Simulation summary

With rev-vdW-DF2 on r²SCAN+rVV10 geometries, we obtain for one aluminum atom on an unsupported, defect-free monolayer of 1T-ZrS2 (remark: not checked against measurements; may not be converged) a barrier to pass through the sheet from where it lands of 2.55 eV.